Simulation summary

Positive charge carriers (holes) in beta-ZrI$_{2}$ was studied in HSE06+SOC, where its Seebeck coefficient at 600 K (doping 1e+18 per cm³) equals 434 μV/K, its Seebeck coefficient at 600 K (doping 1e+19 per cm³) equals 445 μV/K, its Seebeck coefficient at 600 K (doping 1e+20 per cm³) equals 260 μV/K and its Seebeck coefficient at 600 K (doping 1e+21 per cm³) equals 117 μV/K.
Within r²SCAN+SOC, CB electrons in ZrRu$_{3}$C (space group Pm$\bar{3}$m) (remark: The undoped crystal's own electrons and holes change the coefficient by 10 μV/K or more up to 10²¹ per cm³ at 300 K, up to 10²¹ at 600 K and up to 10²¹ at 900 K, and the second set's often at heavier doping and lower temperature too. Those values, of which some even have their sign reversed, hang on the overlap, and on giving electrons and holes the same relaxation time. r2SCAN can close a real gap. HSE06 gives these bands no gap) is found to have a Seebeck coefficient at 600 K (doping 1e+18 per cm³) of 1 μV/K, a Seebeck coefficient at 600 K (doping 1e+19 per cm³) of 1 μV/K, a Seebeck coefficient at 600 K (doping 1e+20 per cm³) of 1 μV/K and a Seebeck coefficient at 600 K (doping 1e+21 per cm³) of 1 μV/K.